First-principles data

Within r2SCAN, As diffusing interstitially in Si-I (path: the lowest for long-range travel, charge -1) (remark: this method missed its lab check) is found to have a lowest eigenvalue of the saddle-point elastic dipole tensor relative to the orientation-averaged ground state (positive for lattice expansion) of -6.8 eV, a middle eigenvalue of ΔP = P_saddle − ⟨P_ground state⟩, with ⟨ ⟩ the average over orientations (positive for lattice expansion) of -3.6 eV and a largest principal value of the saddle-point elastic dipole tensor relative to the orientationally averaged ground-state dipole tensor (positive for lattice expansion) of 12.8 eV.

F diffusing interstitially in monoclinic HfO₂ (P2₁/c) (path: the lowest for long-range travel within one plane, charge -1) was studied in HSE06 (remark: not checked against measurements), where its lowest eigenvalue of the saddle-point elastic dipole tensor relative to the orientation-averaged ground state (positive for lattice expansion) equals 4.1 eV, its middle eigenvalue of ΔP = P_saddle − ⟨P_ground state⟩, with ⟨ ⟩ the average over orientations (positive for lattice expansion) equals 15.0 eV and its largest principal value of the saddle-point elastic dipole tensor relative to the orientationally averaged ground-state dipole tensor (positive for lattice expansion) equals 19.5 eV.